First-principles data

| Compound | Symmetry | Case | Functional | Remark | Result |
|---|---|---|---|---|---|
| tetragonal CaNi₄Sn₂ | I4/mcm, no. 140 | Mn in dilute solid solution | r²SCAN | it replaces Sn; with a chemical potential of -0.72 eV for the replaced atom | heat of solution from its element 0.08 eV |
| SrHfSi3O9 | P-6c2 | N on O's site, site 6k at 0.42 0.29 0.25, in the growth that favours it most | r²SCAN with HSE06 band edges | further charges may be stable | formation energy with Fermi level in mid gap 1.85 eV |